Simulation summary

r²SCAN+rVV10 predicts that BaCl2F2Pb (P4mm) has a net magnetic moment μ of 0.00 μB per atom.
DFT (r2SCAN) predicts that C2Fe17Tb2 (C2/m) has an elastic shear modulus of 82 GPa and a modulus of elasticity in tension of 207 GPa.
hybrid DFT (HSE06) predicts that B2CrO6Y (R-3) (remark: the magnetic order is undecided) has a maximum local moment m_max of 2.49 μB, a saturation magnetic polarisation Js of 0.00 T and an energy advantage of parallel spin alignment over the best alternative arrangement of 0.0 meV per magnetic atom.
DFT (r2SCAN) gives Fe6MnSi(021) (Cmmm) a surface energy σ of 2.48 J m⁻².
DFT (r2SCAN) gives C3MgTi4(0001) (R-3m) a surface energy σ of 1.45 J m⁻².
DFT (r2SCAN) gives Ag4BaGa2 (Cmmm) a B0 of 61 GPa.
HSE06 with spin-orbit coupling gives stannic sulfide (I-42d) an n-region electron density-of-states mass mde of 0.42 m₀ and a calculated Eg^dir − Eg of 0.00 eV.
DFT (r2SCAN) predicts that the (100) surface of Ca4TeS3 (Pm-3m) has a surface energy σ of 0.35 J m⁻².
PBE0, of the electrons alone, at long wavelengths gives Ca2Cu2HfS5 (C2/m) a birefringence of 0.197 and a refr. index of 2.518.
DFT (r2SCAN) predicts that Heusler Co2SiV has a ΔHf of -0.47 eV per atom.
r²SCAN+rVV10 predicts that Hf3AlC (Cmcm) has a ΔHf of -0.70 eV per atom.
DFT (r2SCAN) gives garnet-type Ca3Ge3O12Tm2 a ΔHf of -2.96 eV per atom.